rev-vdW-DF2 run on Ir(C2H4)2* dissociation into Ir(C2H4)* and C2H4* on Ir(211) finished: Ir-C separation at the saddle point for the dissociating bond = 2.31 Å, magnitude of the TS imaginary frequency with the slab atoms held fixed = 138 cm⁻¹, q_Bader(ads) at the TS = -0.03 e, zero-point vibrational energy correction to the forward reaction barrier = -0.01 eV